Within GGA-PBEsol, RbAu2PSe4 [No. 23] is found to have a formation energy per atom of -0.3 eV/atom.
Substitutional Re on the Ru site in layered perovskite Sr2RuO4 [No. 139] (1 of 5 replaced) was studied in r²SCAN, where its spin polarisation near the Fermi level equals -83.06 %.
A neutral Ti vacancy (next to 8 Ti) in Ti3In [Fm-3m] (32-atom cell) was studied in r²SCAN, where its density of states within about 0.4 eV of the Fermi energy equals 0.860 states/eV per atom, its spin polarisation near the Fermi level equals -13.95 %, its total spin moment per cell equals 14.37 Bohr magnetons and its maximum local spin moment equals 1.596 Bohr magnetons.
The (10-11) face of ilmenite-type NaMnCl3 (10.8 Å thick) was studied in PBEsol+DMFT, where its theoretical VBM–CBM gap equals 5.2 eV.
Within HSE, the (11-20) face of Cs2K2CdP2 [No. 166] (8.6 Å thick) is found to have a VBM depth below vacuum of 2.9 eV.
Within GGA-PBEsol, the (100) surface of U2Fe2Sn [P4/mbm] (7.2 Å film) is found to have a density of states within about 0.2 eV of the Fermi energy of 1.791 states/eV per atom and a spin polarisation near the Fermi level of 22.09 %.
In2Ga4Te3S3 [No. 8] was studied in rVV10, where its bulk elastic modulus equals 27 GPa.
The (100) surface of Mn5Al [Cmmm] (5.8 Å film) was studied in GGA-PBEsol (remark: doubtful), where its avg. NN distance rNN equals 2.369 Å, its separation of the film's two opposite outermost atomic planes equals 4.513 Å and its shortest interatomic contact equals 2.288 Å.
Within WC, substitutional Bi on the Mo site in MoP [No. 156] (1 of 18 replaced) (remark: doubtful: it includes the strain energy of another functional's geometry) is found to have an energy of substitution of 5.8 eV.
perovskite CaPbO3 was studied in HISS, where its theoretical minimum direct band gap equals 2.200 eV.
Within HSE06+D3, a free-standing 2D crystal of InGeTe3 [No. 148] (1 ML) is found to have an energy of cleavage of 0.2 J/m².
InYAl2N4 [No. 156] (+3% biaxial strain in the (0001) plane, indexed on the ordered cell) was studied in DFT-LDA, where its theoretical largest energy gap near the Fermi level equals 1.317 eV and its theoretical gap between the highest occupied and lowest unoccupied levels equals 1.317 eV.
A neutral missing P atom (site 7 of 8) in GaAlP2 [No. 156] (48-site supercell) was studied in r²SCAN, where its total spin moment per cell equals 1 Bohr magnetons and its maximum local spin moment equals 0.110 Bohr magnetons.
A free-standing 2D crystal of In5GaTeSe5 [No. 8] (2-layer) was studied in HSE06+D3, where its avg. NN distance rNN equals 2.612 Å, its thickness t measured between outermost atomic centres equals 14.22 Å and its average interlayer spacing equals 8.655 Å.
Within HSE, the (110) face of SnGe4 [No. 88] (hydrogen-terminated film, 9.8 Å thick) is found to have a theoretical minimum direct band gap of 1.942 eV.
Within vdW-DF-cx, a free-standing 2D crystal of rhombohedral CrCl3 (1 ML) is found to have an EA of 4.9 eV.
Within r²SCAN, a neutral missing Hg atom (site 1 of 3) in CdHg6ZnS8 [No. 111] (32-site supercell) is found to have a mean outward displacement of first-shell atoms from the defect site of -0.170 Å and a largest displacement of a host atom of 0.174 Å.
Within BEEF-vdW, a neutral missing Cd atom (site 1 of 2) in Cd4Hg2SSe5 [No. 146] (24-atom simulation cell, with respect to the elemental phases) (remark: doubtful: it includes the strain energy of another functional's geometry) is found to have a formation energy E_f of 2.9 eV.
The (010) face of BaPtAuBi2 [No. 11] (9.8 Å thick) was studied in r²SCAN, where its avg. NN distance rNN equals 2.903 Å, its separation of the film's two opposite outermost atomic planes equals 8.123 Å and its shortest interatomic contact equals 2.696 Å.
The (010) surface of V11Cr [Cmmm] (6.3 Å film) was studied in GGA-PBEsol, where its work function equals 4.9 eV.
Ca2NiAgC [No. 123] was studied in GGA-PBEsol, where its elastic tensor component C33 equals 280.2 GPa, its elastic tensor component C44 equals 24.26 GPa and its Voigt-Reuss-Hill Poisson ratio ν_VRH equals 0.267.
Y3MnAl3Si2 [P-62m] was studied in MACE-MPA-0 (machine-learned potential) (remark: not the ground state), where its formation energy per atom equals -0.6 eV/atom.
Within rev-vdW-DF2, substitutional Mg on the In site (8-fold site) in La3Zn8In3 [No. 12] (1 of 6 replaced) is found to have a density of states within about 0.4 eV of the Fermi energy of 0.519 states/eV per atom.
Within DFT-LDA, Ta8V8Fe5Co3 [No. 89] is found to have a density of states within about 0.4 eV of the Fermi energy of 1.246 states/eV per atom.